First-principles data

- CuAu-ordered GaAlAs2 [P-4m2], W on Ga's site, an ordered alloy: r2SCAN meta-GGA nearest-neighbour W–As distance, charge state +1 2.47 angstrom, tungsten displacement from the lattice site in the +1 charge state 0.03 angstrom